Calculated properties

Crystal	Symmetry	System	Method	Remark	Result
tungsten-doped cubic SrTiO₃ (space group Pm-3m), 12.5% Ti-site substitution, 2.1×10²¹ cm⁻³	-	periodically doped with neutral impurities, r2SCAN cell parameters from before doping, excluding SOC	HSE06 on r²SCAN geometries	not checked against measurements	doping-induced shift of the lowest level of the split valence band edge (minority spin) -0.369 eV; spectral weight of the lowest-energy component of the split valence band maximum in the minority-spin channel 27 %; change in energy with doping of the next-to-lowest level split from the top of the valence band, for minority spin -0.170 eV; 2nd-lowest Ev sublevel spectral weight (minority spin) 72 %
a-In-Ga-O (cation ratio In:Ga = 1:2)	-	Ga atom (neighbours O at 1.81, 1.82 and 1.90 Å; H at 1.62 Å; nearest metal Ga at 3.15 Å; 1.62 Å from the defect) at an O vacancy holding one H (charge +1; as H on metal; the missing O was bonded to 2 In and 1 Ga; nearest metals Ga at 1.7 Å, In at 2.1 Å, In at 2.3 Å, Ga at 3.4 Å and Ga at 3.5 Å)	LAK on r²SCAN geometries	such values missed their lab check; a learned potential made the glass	⁷¹Ga C_Q 14.3 MHz; electric-field-gradient (EFG) asymmetry η 0.87
zircon-type HfSiO₄	-	B_Si-Y_Hf associate, charge 0, Cs symmetry, local vibrational mode: the highest of 3	PBEsol at r²SCAN's lattice	its lab check passed, but had no case like this	mode frequency (harmonic) 1204 1/cm
AlN(0001), with NH2 on three in four of the top Al atoms and NH3 on the rest, then modified (NH2 replaced by F: 1.0 per nm²)	-	recoil ejection of AlF from the surface, AlF recoiling as a unit along the outward normal, bound to the surface by 3 Al–N bonds, its Al initially 2.52 Å below the uppermost atom, 1.00 nm² supercell at 0 K	RPBE on r²SCAN geometries	not checked against measurements	energy to remove a neutral AlF fragment to infinity without any relaxation 8.30 eV
a-Ga-Zn-O (cation ratio Ga:Zn = 2:1)	-	O atom (neighbours Ga at 1.82 Å (which has 4 O), Ga at 1.83 Å (4 O), Zn at 2.02 Å (4 O); 2.28 Å from the defect) at an O vacancy (charge +2; the missing O was bonded to 3 Ga; nearest metals Ga at 2.3 Å, Ga at 2.4 Å, Ga at 2.7 Å, Zn at 2.9 Å and Ga at 3.1 Å)	r²SCAN ΔSCF	not checked against measurements; a learned potential made the glass; includes a lasting rearrangement of the glass; without the cell's charged background, about 0.2 eV higher per unit of positive charge	oxygen 1s core-level binding energy minus its mean value in the film without defects 0.55 eV
TeO₂ glass	-	reaction Te-O + HF → Te-F + H-O of one molecule with one Te-O bond, site-averaged over 3 representative bonds	PBE0-D3(BJ) on r²SCAN+rVV10 geometries	the same calculation in r2SCAN+rVV10 missed its lab check on reaction energies; a learned potential made the glass; many such bonds gave no path; at some sites the attacked bond doesn't fully break	reaction energy ΔE referenced to the isolated molecule and the bare glass, negative if favorable 0.05 eV
thermal ALD of Ni2Al3 on Al-terminated Ni2Al3(10-11) from Ni(iPr-dad)2, then Al(CH3)3, then H2	-	doses: 10 Pa for 2 s then 100 Pa for 10 s then 100 Pa for 10 s, with 5 s purges, iPr-dad: 1,4-diisopropyl-1,4-diazabutadiene	a mean-field microkinetic model on rev-vdW-DF2 (worse than guessing on published processes)	this model missed its lab check; the precursor already loosens a ligand as it lands; the model has no sink for the precursor's carbon, so any that stays limits growth; saturation is unsure, as dense layers rebuild the surface; no growth of Ni2Al3, with solid C favoured; that may be false, as this functional puts deposition too far uphill; the co-reactant alone keeps depositing its own metal	net Al growth per cycle at 400 °C 0.48 atoms/nm²; net Ni growth per cycle at 400 °C 0.00 atoms/nm²
reaction Al(CH3CH(CH2)CH3)3* → Al(CH3CH(CH2)CH3)2* + CH3CH(CH2)CH3* on Al-terminated RuAl(100) precovered with 1.9 Me-amd per nm²	-	1.61 nm² cell, Me-amd: N,N'-dimethylacetamidinate	r²SCAN+rVV10//rev-vdW-DF2	the same calculation in rev-vdW-DF2 missed its lab check on clean surfaces' barriers; the barrier may be far too high, as the path may not begin at the reactant's lowest pose; the saddle has no imaginary mode on a rigid slab; any barrier to entering the layer is left out	ETS relative to the gas-phase reactant -0.76 eV
interstitial Cu near the interface of SiO2 on Si3N4	-	0.5 Å into the amorphous SiO2 from interface 2, bonded to 2 N + 2 O at charge +2, bonded to 1 N + 1 O + 2 Si at charge -1	TASK	one site in one model; one charge is only metastable; its depth differs with its charge; the same calculation in HSE06 missed its lab check	E(+2/+1) − EV, with EV of amorphous Si₃N₄ -0.69 eV
β-Si3N4(0001) with 6.0 NH2 and 6.0 NH per nm²	-	band of the N-H stretch of hydrogen-bonded NH2 bonded to Si (the lower in wavenumber of 2 such; one mode per cell) at the reacting site before the step N-Hf(NH2)(NMe2)2* + NH3 → N-Hf(NH2)2(NMe2)* + HNMe2 (earlier: Hf(NMe2)4 binds at N-H and loses NMe2 as HNMe2, then NH3 replaces the grafted group's NMe2 with NH2, releasing HNMe2), 1.5 nm² cell	rev-vdW-DF2	not checked against measurements	infrared intensity I⊥ (per cell, field perpendicular to the surface plane) 91 km/mol
beta-Ga₂O₃	C2/m, #12	Mg_Ga-S_O associate, charge 0, spin 1/2, on the O site with 3 Ga at a mean 1.91 Å and the Ga site with 6 O at a mean 2.00 Å, about C1 symmetry, nucleus: Ga with 5 O at 1.93 to 2.08 Å and 1 S at 2.33 Å, 2.33 Å from the atom with the most spin	HSE06	this charge is never the stable one; the isotropic part lacks core polarization	⁶⁹Ga A-tensor eigenvalue of least magnitude -40.1 MHz; ⁶⁹Ga A-tensor eigenvalue of intermediate magnitude -40.9 MHz; gallium-69 hyperfine parameter along the principal axis of strongest coupling -42.8 MHz
4H-SiC	P6₃mc, #186	Re_Si, 4H polytype, charge 0, spin 1/2, on the hexagonal site of Si, about Cs symmetry, nucleus: Si with 4 C at 1.88 to 1.90 Å, 3.12 Å from the atom with the most spin, mean of 2 alike	DD-PBE0 on HSE06 geometries	a mean over unlike nuclei or directions	atomic spin population (Voronoi partitioning) 0.007 electrons
gas-phase ion-pair formation e⁻ + ScCl2(NHtBu) → ScCl2⁻ + NHtBu⁺ (rearranged) + e⁻	-	-	CCSD(T)//ωB97X-D3(BJ)	not checked against measurements; spin-contaminated	thermodynamic threshold energy at 0 K 7.89 eV
2H-WSe2	P63/mmc	N on Se's site next to Re on W's site, 2H polytype, at the measured lattice, charge 0, atom: W with 1 N at 2.02 Å and 5 Se at 2.54 to 2.55 Å, 2.0 Å from the defect	PBEsol ΔSCF on r²SCAN geometries	such values missed their lab check, which had only other elements	W 4f core-level binding energy shift from the defect-free crystal 0.16 eV
one ruthenium atom incorporated substitutionally on the tantalum sublattice 3.3 Å beneath the epsilon-TaN(101̄1) surface terminated by nitrogen	-	-	rev-vdW-DF2	-	perpendicular height of ruthenium measured from the outermost atoms of the clean surface -3.52 Å; Ru displacement from the ideal lattice site 0.26 Å; d_min(Ru–N) 2.04 Å; d_min(Ru–Ta) 2.65 Å; QTAIM charge of Ru 0.15 e; maximum relaxation distance of any host atom 0.07 Å
(Sc, Nb) co-doped BaTiO₃ perovskite (1 Sc and 1 Nb on Ti sites per 8 f.u.)	-	zero-stress geometry with Cm symmetry, lowest-energy atomic arrangement found, axes chosen so that apc ≤ bpc ≤ cpc	PBEsol	not checked against measurements	lattice parameter along the a axis 4.005 Å; lattice constant b 4.005 Å; c-axis length 4.052 Å; V_cell/Z 65.01 Å^3; mean bridging-anion bond angle between neighbouring octahedra 173.5 °; largest absolute difference between a cell angle and 90° 0.1 °
diamond(111) with complete H termination of the top C atoms, one H each	-	ordered monolayer of the alkene C8H8 (C-H* + R-CH=CH2 → C-CH2CH2R*, R = phenyl)	optB88-vdW on rev-vdW-DF2 geometries	this kind of calculation missed its lab check	surface density that minimises the energy per adsorbed molecule (3.65, 4.56 and 5.21 compared) 4.56 molecules/nm²
clean (2×2) adatom-reconstructed Si(111) surface, with rest atoms, after uptake of 3.9 Br atoms/nm²	-	reaction Br(g) → Br(surface), 1.53 nm² slab cell	r²SCAN+rVV10	this method missed its lab check on metals	mean differential reaction energy over the range from zero to this coverage -3.60 eV
gaseous Ti(NCO)(OMe)3	-	name: (isocyanato)trimethoxotitanium	binary-encounter-Bethe (BEB) theory on G0W0 levels//ωB97X-D3(BJ)	not checked against measurements	total electron ionization (EI) cross-section maximum 22.7 Å²; electron energy at the ionization cross section maximum 86 eV
monoclinic HfO₂	-	Al_Hf-Ca_Hf associate, charge -3, atom: Ca with 7 O at 2.21 to 2.48 Å, part of the defect	r²SCAN ΔSCF	such values missed their lab check, which had only other elements	ΔEB(Ca 2p) relative to Ca_Hf (q = -2) 0.12 eV; Ca 2p BE shift due to initial-state effects, relative to the Ca-on-Hf defect at q = -2 0.13 eV; core-hole screening contribution to the Ca 2p binding-energy shift with respect to substitutional Ca_Hf with charge -2 -0.01 eV
a-Ga-Zn-O (cation ratio Ga:Zn = 1:1)	-	free of defects	HSE06 ΔSCF on r²SCAN geometries	such values missed their lab check; a learned potential made the glass	change in the mean O 1s − Zn 2p binding-energy difference relative to crystalline ZnO, highest of 8 quenched samples 0.03 eV; 1σ scatter of the shift in mean BE(O 1s) − mean BE(Zn 2p) over 8 quenched structures 0.09 eV
LaAlO₃ glass	-	reaction Al-O + H2 → Al-H + H-O of one molecule with one Al-O bond, local environment of one typical 1.76 Å bond: 4 O around the attacked Al, 2 Al and 1 La around the leaving O, whose remaining bonds make 113° and 125° with that bond	r²SCAN+rVV10	this method missed its lab check on reaction energies; a learned potential made the glass; other bonds change too; the search is unsure in glasses with a metal; the attacked bond doesn't fully break	Gibbs free energy of reaction at 25 °C with each gas at 1 bar 2.15 eV; Gibbs free energy of reaction at 400 °C with each gas at 1 bar 2.67 eV; Gibbs free energy of reaction at 900 °C with each gas at 1 bar 3.38 eV
h-BN	P63/mmc	Mg on B's site, net spin 2 μB at charge +1 and 1 μB at charge 0	HSE06	it has rearranged away from the named sites	(+1/0) level relative to the valence band maximum 0.98 eV; donor ionization energy (+1/0) 4.57 eV
reaction Ru(CH2CHCHCH2)(PhEt)* → Ru(CH2CHCHCH2)* + PhEt* on Ru(0001) precovered with 7.5 CO per nm²	-	1.59 nm² cell, PhEt: ethylbenzene	harmonic transition-state theory on r²SCAN+rVV10//rev-vdW-DF2	the same calculation in rev-vdW-DF2 missed its lab check on clean surfaces' barriers; an adsorbate's ring lies on the surface, and has nearly left its metal; an adsorbed state may be short-lived; may be too fast, as any rise to the separated fragments isn't counted	log10 of the forward rate coefficient in s⁻¹ at 200 °C 8.1; log10 of the forward rate coefficient in s⁻¹ at 300 °C 9.1; log10 of the forward rate coefficient in s⁻¹ at 400 °C 9.7